Calculated properties

1. NaMnSi2O6 in C2/c, neutral Na vacancy, 40-atom cell: r2SCAN+rVV10 total magnetic moment per cell 15 μ_B, highest spin magnetic moment among all atomic sites 3.443 μ_B
2. monoclinic GaI<sub>2</sub> in C2, V<sub>I</sub><sup>0</sup> (site 2 of 2), 48-atom cell: DFT-PBEsol total magnetic moment per cell 1 μ_B, highest spin magnetic moment among all atomic sites 0.264 μ_B
3. cubic CaPd<sub>3</sub>Ti<sub>4</sub>O<sub>12</sub> in Im-3, vanadium on the Ti site, 1 in 8: DFT-PBEsol total magnetic moment per cell 1 μ_B, highest spin magnetic moment among all atomic sites 0.758 μ_B
4. orthorhombic CaMo<sub>2</sub>O<sub>4</sub> in Imma, vanadium on the Mo site, 1 in 8: DFT-HSE06 total magnetic moment per cell 1 μ_B, highest spin magnetic moment among all atomic sites 1.788 μ_B
5. cubic BN, V<sub>B</sub><sup>0</sup>, 54-atom cell: DFT-PBEsol total magnetic moment per cell 1.073 μ_B, highest spin magnetic moment among all atomic sites 0.162 μ_B
6. rhombohedral ordered Cd<sub>0.5</sub>Zn<sub>0.5</sub>O in R3m, V<sub>Zn</sub><sup>0</sup> (site 2 of 2), 32-atom cell: r2SCAN+rVV10 total magnetic moment per cell 2 μ_B, highest spin magnetic moment among all atomic sites 0.449 μ_B
7. tetragonal Mo<sub>2</sub>CoNi in I4/mmm, Mo<sub>Co</sub><sup>0</sup>, 32-atom cell: DFT-r2SCAN (remark: doubtful) total magnetic moment per cell 7.355 μ_B
8. layered LiNbO<sub>2</sub>, Re<sub>Nb</sub>, 1 in 8: LDA+U (remark: doubtful: the moment doesn't fit the electron count, so bands are partly filled on this k-mesh) total magnetic moment per cell 0.606 μ_B, highest spin magnetic moment among all atomic sites 0.202 μ_B
9. hexagonal GeSb4Te7 in P-3m1, Pd substituting for Sb (site 2 of 2), 1 in 16: DFT (LDA) (remark: doubtful: the moment doesn't fit the electron count, so bands are partly filled on this k-mesh) total magnetic moment per cell 0.509 μ_B, highest spin magnetic moment among all atomic sites 0.129 μ_B
10. tetragonal ordered Rb<sub>0.5</sub>Na<sub>0.5</sub>MgP in P4mm, V<sub>P</sub><sup>0</sup> (site 1 of 2), 24-atom cell: AM05 (remark: doubtful: the moment doesn't fit the electron count, so bands are partly filled on this k-mesh) total magnetic moment per cell 0.851 μ_B, highest spin magnetic moment among all atomic sites 0.012 μ_B
11. Ca6TiO8 in Fm-3m, neutral Ti-on-Ca antisite, 30-atom cell: DFT-r2SCAN total magnetic moment per cell 2 μ_B, highest spin magnetic moment among all atomic sites 1.206 μ_B
12. monoclinic ordered Cs<sub>0.5</sub>Rb<sub>1.5</sub>CdSn in Pm, V<sub>Rb</sub><sup>0</sup> (site 1 of 3), 32-atom cell: TM (remark: doubtful: the moment doesn't fit the electron count, so bands are partly filled on this k-mesh) total magnetic moment per cell 0.750 μ_B, highest spin magnetic moment among all atomic sites 0.121 μ_B